| formula | symmetry | case | theory | remark | result |
|---|---|---|---|---|---|
| niobium nitride | Fm-3m | under (110)[001] shear, all other stress components relaxed | r2SCAN meta-GGA | in r2SCAN the structure is unstable, or nearly so, even before it's strained | E_strain at shear strain γ = 1.4% 0.4 meV per atom; E_strain at shear strain γ = 3.5% 2.8 meV per atom; E_strain at shear strain γ = 7% 12.2 meV per atom; E_strain at shear strain γ = 10.5% 28.2 meV per atom; E_strain at shear strain γ = 14% 49.3 meV per atom; E_strain at shear strain γ = 14.9% 55.0 meV per atom |
| diamond (carbon) | - | Pt substitutional (Pt(C)), charge +1, spin 1/2, about C3v symmetry, nucleus: Pt with 7 C at 1.86 to 2.52 Å, part of the defect, 1.86 Å from the atom with the most spin | r2SCAN on HSE06 geometries | - | integrated spin magnetization in the atom's Voronoi volume 0.225 electrons |
| the reaction CO* → C* + O* on Co/Si-terminated CoSi(100) precovered with 3.4 CO per nm² | - | 1.17 nm² cell | rev-vdW-DF2 | this method missed its lab check on clean surfaces' barriers | forward barrier E_a,fwd, referenced to the adsorbed reactant 2.67 eV; saddle-point energy with respect to the gaseous reactant 0.57 eV; difference in gas-referenced transition-state energy between the covered and clean surfaces (covered − clean) -0.08 eV |
| (0001)-oriented hexagonal La2O3 with a hydroxylated surface carrying 10.0 OH sites per nm² | - | surface O atom (bonded to 2 La, and to Ti of the adsorbate; 0.1 Å below the adsorbate-free surface's top heavy atom) beside the adsorbed product of the step O-H* + Ti(NMe2)4 → O-Ti(NMe2)3* + HNMe2, surface coverage 0.83 nm⁻² | r2SCAN+rVV10 | one of several forms of this termination; the surface is metastable, as it has a lower form; the product may have lower forms | shortest O–La bond length 2.52 Å; longest O–La bond length 2.54 Å; oxygen–titanium bond distance to the adsorbate 1.79 Å |
| SiC (polytype 3C, space group F-43m, dopant Cd, C-site dopant occupancy 3.12%, concentration 1.5×10²¹ cm⁻³) | - | neutral dopants arranged periodically, fixed undoped r2SCAN cell, without spin-orbit interaction | LAK on r2SCAN geometries | not checked against measurements; its carriers are neither clearly free nor bound | net magnetic moment per dopant 2.23 μ_B; local magnetic moment of Cd 0.48 μ_B; magnetization on the sites adjacent to Cd 0.50 μ_B |
| (10-14) surface of MgCl2 | - | reaction Mg(tfac)2* → Mg vacancy + Mg(tfac)2(g) (tfac = trifluoroacetylacetonate) at a top Mg atom (originally bonded to 5 Cl), cell area 1.56 nm² | HSE06-D3(BJ)//r2SCAN+rVV10 | not checked against measurements | ΔE_des of the etch product 2.35 eV |
| dissociation of adsorbed MoI4 into adsorbed MoI3 and I on Cl-covered, Si-terminated tetragonal MoSi2(112) (8.1 Cl nm⁻²) | - | A = 1.24 nm² | harmonic transition-state theory on RPBE//rev-vdW-DF2 | the surface itself rearranges; it may split as it lands; the layer has a lower arrangement that the search missed; the layer rearranges into a higher form than its reference, and a lower one may exist; may include a further rebuilding of the surface; no saddle, and the path may rise further; may be too fast, as any rise to the separated fragments isn't counted; the reactant is unbound in this method, so this means little | log10 of the rate constant of the forward reaction in s⁻¹ at 200 °C -21.1; log10 of the rate constant of the forward reaction in s⁻¹ at 300 °C -15.4; log10 of the rate constant of the forward reaction in s⁻¹ at 400 °C -11.4 |
| the gas-phase ligand exchange MoO2(acac)2 + AlCl3 → MoO2(acac)Cl + Al(acac)Cl2 | - | acac: acetylacetonate | ωB97X-D3(BJ) | - | entropy of reaction at 298 K and 1 bar 16.2 J/(mol K); zero-point energy difference (products minus reactants) 1.8 kJ mol⁻¹ |
| amorphous GeSe | - | reaction Ge-Se + CH3OH → Ge-OCH3 + H-Se of one molecule with one Ge-Se bond, at one 2.36 Å bond picked for a low transition state, with the attacked Ge bonded to 4 Se, and the leaving Se to 2 Ge at an angle of 97° to the bond | r2SCAN+rVV10 | not checked against measurements; a learned potential made the glass | energy of the molecular precursor state relative to the gas-phase molecule plus the empty glass -0.77 eV |
| trigonal tellurium | - | C substitutional (C(Te)) | HSE06 hybrid DFT | an unsure finite-size correction; a charge may not be stable; this method missed its lab check on levels | zero-phonon energy for hole capture at a centre of charge -2 0.36 eV |
| hydrolysis of the Si–Ge bond in the SiGe cluster model SiH2(GeH3)-GeH3 by H2O in aqueous solution | - | no extra explicit waters, [etchant] = 1 mol/L, direct path with no adduct formed | LC-ωPBE-D3(BJ)/SMD//B3LYP-D4 | this method missed its lab check; ωB97M-V's barriers for Ge and SiGe are far above those from measured etch rates | Gibbs energy of activation at 25 °C taken as the largest increase from the reactants or any preceding minimum 180.4 kJ mol⁻¹; log10 of the Eyring rate constant per bond (s⁻¹) in pure water at 25 °C -18.8 |
| cadmium telluride | - | Ti-on-Cd substitution (Ti(Cd)), overall spin moment 1 μB when the defect charge is +1, 2 μB when it is 0 | HISS | such barriers missed their lab check, and real ones can be far lower | classical e⁻ capture barrier (CCD curve crossing, q_initial = +1) 0.84 eV; ΔE_b for e⁻ capture (Marcus), initial charge state +1 0.75 eV; classical hole capture barrier at charge 0 from the configuration coordinate diagram 0.06 eV; Marcus barrier for valence-band hole capture by the 0 charge state 0.06 eV |
| SiH3SiH2SiH2 adsorbed on Si-terminated TaSi2(10-12) precovered with 11.8 Si per nm² | - | 1.53 nm² cell | RPBE//rev-vdW-DF2 | the same calculation in rev-vdW-DF2 missed its lab check on clean surfaces; an adsorbed state may be short-lived | adsorption energy penalty vs. the clean surface (positive = weaker binding) 0.23 eV |
| In-Ga-Zn oxide (amorphous, 2:1:3 metal atomic ratio) | - | O atom (bonded to 2 In and 2 Zn; 2.84 Å from the defect) at an O vacancy holding two H (charge +2; as one H on metal and a hydroxyl; the missing O was bonded to 4 In; nearest metals In at 2.2 Å, In at 2.2 Å, In at 2.5 Å, Zn at 3.0 Å and In at 3.1 Å) | LAK on r2SCAN geometries | such values missed their lab check; a learned potential made the glass; includes a lasting rearrangement of the glass | ¹⁷O quadrupolar coupling constant C_Q 1.60 MHz |
| gas-phase ion-pair formation e⁻ + TaCl3(OiPr)2 → TaCl2(OiPr)2⁺ + Cl⁻ + e⁻ | - | - | r2SCAN-D4//ωB97X-D3(BJ) | not checked against measurements | minimum energy thermochemically required for the reaction at 0 K 6.12 eV |
| 4H-silicon carbide | - | N–S complex (N(C)–S(C)), most stable configuration of each charge state | DD-r2SCAN | not checked against measurements | (1+/0) CTL above the VBM 3.13 eV; pressure coefficient of the (+1/0) charge transition level with respect to the valence band edge 5 meV/GPa; d(E_C − E_T)/dp, +1/0 level -2 meV/GPa |
| α-cristobalite SiO2(101) with 4.9 single silanols per nm² | - | band of the O-H stretch of weakly hydrogen-bonded OH bonded to Si (one mode per cell) at the reacting site after the step O-HfCl3* + MeNH2 → O-HfCl2(NHMe)* + HCl (earlier: HfCl4 binds at O-H and loses Cl as HCl), 1.6 nm² cell | rev-vdW-DF2 | not checked against measurements; the product may have lower forms | absolute IR intensity A per cell (E-field perpendicular to the surface) 71 km/mol |
| clean β-Ga2O3(010) surface | - | reaction Ga* + 3 HCl(g) + 2 THF(g) → Ga vacancy holding 3 H + GaCl3(THF)2(g) at a top Ga atom (originally bonded to 3 O), cell area 1.37 nm² | RPBE//r2SCAN+rVV10 | not checked against measurements; the surface is metastable, as it has a lower form | ΔE_rxn per atom removed (overall reaction) -4.50 eV |
| monoclinic hafnia | P2_1/c | La–S complex (La(Hf)–S(O)), most stable configuration of each charge state | DD-r2SCAN | not checked against measurements | minimum eigenvalue of the elastic dipole tensor P(q = +1), electron chemical potential at the VBM (positive for a defect that expands the host) 15.6 eV; median eigenvalue of P_ij for q = +1 and E_F = E_v (positive = lattice expansion) 32.5 eV; largest principal value of the elastic dipole tensor in charge state +1 with the Fermi level at the VBM (positive for lattice expansion) 39.0 eV |
| surface reaction Si(CH3)(CHCH2)* → SiCHCH2* + CH3* on η2 CuAl(001) (Al/Cu termination, b < c < a setting) | - | - | harmonic transition-state theory on RPBE//rev-vdW-DF2 | - | log10 of the rate constant of the forward reaction in s⁻¹ at 200 °C 1.3; log10 of the rate constant of the forward reaction in s⁻¹ at 300 °C 3.4; log10 of the rate constant of the forward reaction in s⁻¹ at 400 °C 4.8; log10 of the reverse reaction rate per site in s⁻¹ at unit coverages and 300 °C 4.8 |
| Si(111)(2×2) + 19.5 F/nm², adsorbed on the bare adatom–rest-atom surface | - | cell area 1.53 nm² | r2SCAN+rVV10 | a rebuilt layer, which a real surface needn't reach | mean net atomic charge (Bader) of added F with 1 Si neighbours -0.87 e; mean F-Si bond length for added F bonded to 1 Si 1.585 Å |
| a free-standing (110) film of 8 cation layers cut from monoclinic (P21/c) Hf0.5Zr0.5O2 | - | Hf and Zr in alternate planes, with 1 HF taken up on each face per 38 Å² cell | one-shot HSE06 on r2SCAN+rVV10 orbitals and geometries | not checked against measurements | surface formation energy (mean of both faces, relative to the crystal and free HF at 0 K) 0.45 J/m2; formation energy relative to monoclinic P21/c bulk and gas-phase HF at 0 K 135.0 meV per cation; parent bulk phase energy with the monoclinic (P21/c) bulk set to zero 0.1 meV per cation; adsorption energy per HF relative to the bare film (negative if favorable) -2.362 eV |
| H3O⁺-mediated Si–O bond hydrolysis in Si(OH)F2–OSiH3 (SiO2 cluster model) in aqueous solution | - | associative attack at 1 molar etchant, with 4 more water molecules included explicitly | ωB97M-V/C-PCM//B3LYP-D4 | this method missed its lab check; probably too high, as the hydronium must stay beside the bond | Gibbs free energy of the product complex relative to the separated reactants at 25 °C 52.0 kJ mol⁻¹ |
| tungsten carbide | P-6m2 | Cl bound to the C vacancy, Cl with 6 W and 8 C neighbors | r2SCAN meta-GGA | - | energy quantum of the softest of the three localised chlorine vibrations with the host held fixed 54 meV; intermediate ħω of the three localized Cl modes in a rigid host lattice 54 meV; vibrational quantum hν of Cl in a rigid host (stiffest of three modes) 56 meV |